Simulation summary

compound  symmetry  case  functional  result
BaMo0.25W0.75O4  I41/a  random alloy  HSE06  calculated band-gap energy (incl. SOC) 5.72 eV
Ge0.938Mg0.062Se  Pnma  random alloy  HSE06  calculated band-gap energy (incl. SOC) 1.44 eV; calculated min. direct gap 1.47 eV